Computed values

- Ag2O3 (Fdd2): DFT-LDA (remark: doubtful: it includes the strain energy of another functional's geometry) formation energy -0.21 eV/atom; vs observed: formation enthalpy = 33.9 kJ/mol (298 K)